orthorhombic MgCuZn (Imma, no. 74), (013)-oriented surface
functional: DFT (r2SCAN)
electron work function: 4.12 eV

trigonal ErPd3Zn2 (P-3m1, no. 164), (01-11)-oriented surface
functional: DFT (r2SCAN)
electron work function: 4.14 eV

orthorhombic AuGa (Pnma, no. 62), (110)-oriented surface
functional: RPBE
electron work function: 4.21 eV

tetragonal Cu3Au2 (P4/m, no. 83), (100)-oriented surface
functional: DFT (r2SCAN)
electron work function: 4.70 eV

tetragonal ScZr2Sb (P42/mmc, no. 131), (112)-oriented surface
functional: DFT (r2SCAN)
electron work function: 3.41 eV

RaPtSi3 (I4mm), (100) surface
functional: DFT (r2SCAN)
electron work function: 3.37 eV

Zr3Si (P42/n), (211) surface
functional: DFT (r2SCAN)
electron work function: 3.97 eV

orthorhombic Y3Cu2Ga9 (Immm, no. 71), (031)-oriented surface
functional: DFT (r2SCAN)
electron work function: 3.73 eV

tetragonal ZrNbSb (I4/mmm, no. 139), (001)-oriented surface
functional: DFT (r2SCAN)
electron work function: 3.30 eV

trigonal BaLa2Te3 (P-3m1, no. 164), (10-13)-oriented surface
functional: r²SCAN+rVV10
electron work function: 2.24 eV

CuSb (P63/mmc), (10-10) surface
functional: DFT-PBEsol
electron work function: 4.43 eV

orthorhombic ScRuB2 (Pnma, no. 62), (100)-oriented surface
functional: DFT (r2SCAN)
electron work function: 3.06 eV

cubic Nb6IrAu (Pm-3, no. 200), (110)-oriented surface
functional: DFT (r2SCAN)
electron work function: 3.97 eV

ZrTi2Ga5 (I4/mmm), (114) surface
functional: r²SCAN+rVV10
electron work function: 4.42 eV

cubic BaIrAs (P213, no. 198), (201)-oriented surface
functional: r²SCAN+rVV10
electron work function: 3.02 eV

orthorhombic Ta4Ga2N (Pbam, no. 55), (041)-oriented surface
functional: DFT (r2SCAN)
electron work function: 4.07 eV

LaMg6Ge2 (P4/mmm), (113) surface
functional: DFT (r2SCAN)
electron work function: 3.62 eV

orthorhombic TiAlSi (Cmcm, no. 63), (151)-oriented surface
functional: DFT (r2SCAN)
electron work function: 4.10 eV

trigonal Ti2Co3Sn (P-3m1, no. 164), (10-10)-oriented surface
functional: DFT (r2SCAN)
electron work function: 4.03 eV

cubic Rh3Ir (Pm-3m, no. 221), (211)-oriented surface
functional: DFT (r2SCAN)
electron work function: 4.99 eV

cubic Co2AuTe4 (Fd-3m, no. 227), (311)-oriented surface, treated as non-magnetic
functional: r²SCAN+rVV10
electron work function: 4.99 eV

tetragonal Ti2Ru (I4/mmm, no. 139), (110)-oriented surface
functional: DFT (r2SCAN)
electron work function: 4.32 eV

BaAg3Cd2 (P6/mmm), (20-21) surface
functional: DFT (r2SCAN)
electron work function: 3.17 eV

hexagonal LaRh3Ga2 (P6/mmm, no. 191), (30-31)-oriented surface
functional: DFT (r2SCAN)
electron work function: 3.80 eV

orthorhombic MgTi2N3 (Pnma, no. 62), (102)-oriented surface
functional: DFT (r2SCAN)
electron work function: 2.81 eV

rhombohedral Hf5Sn2 (R-3m, no. 166), (11-20)-oriented surface
functional: DFT (r2SCAN)
electron work function: 4.18 eV

tetragonal NiCu8 (I4/mmm, no. 139), (100)-oriented surface, treated as non-magnetic
functional: DFT (r2SCAN)
electron work function: 4.47 eV

orthorhombic GdAl4 (Imma, no. 74), (100)-oriented surface
functional: DFT (r2SCAN)
electron work function: 3.91 eV

tetragonal Ta2Cu (I4/mcm, no. 140), (321)-oriented surface
functional: DFT (r2SCAN)
electron work function: 4.20 eV

cubic SrBi3 (Pm-3m, no. 221), (110)-oriented surface
functional: DFT-PBEsol
electron work function: 3.81 eV

Bi2AsTe (R-3m), (11-23) surface
functional: r²SCAN+rVV10
electron work function: 4.16 eV

trigonal Ta4Nb2W3 (P-3m1, no. 164), (10-10)-oriented surface
functional: DFT (r2SCAN)
electron work function: 3.90 eV